* β-Si₃N₄(0001) (6.0 NH₂/nm², 6.0 NH/nm²), surface N atom (bonded to 2 H and Si, and to Ru of the adsorbate; donating an H bond to N; 0.1 Å above the adsorbate-free surface's top heavy atom) beside the adsorbed product of the step Ru(chd)(CO)3 → Ru(chd)(CO)2* + CO (chd = 1,3-cyclohexadiene), θ = 0.67 nm⁻²: r²SCAN+rVV10 (remark: the product may have lower forms) bond length d(N-H) 1.02 Å, bond length d(N-Si) 1.78 Å, d(N–Ru_ads) 2.24 Å, H···A contact length of the donated hydrogen bond (A = N) 2.15 Å